Simulation summary

crystal & symmetry & system & method & remark & result & lab value \\
\hline
La$_{2}$RuAl$_{8}$ & P4/mmm & - & MACE-MPA-0 (machine-learned potential) & without LO-TO splitting & highest phonon wavenumber at q = 0 (without LO–TO splitting) 348 cm-1 & - \\
rutile (TiO$_{2}$) & - & ε$_{biax}$ = +1.5% in the (001) plane, all other strains zero & DFT (PBE) & - & lowest zone-centre optic mode frequency (negative when imaginary) -148.8 cm-1; ⟨ε$_{∞}$⟩ 7.889; static refractive index n(0) averaged over directions 2.809 & unstrained TiO2 (rutile, P42/mnm): electronic permittivity 7.37 (weighted mean over directions), refractive index 2.616 (at 589 nm, lower of two principal indices) \\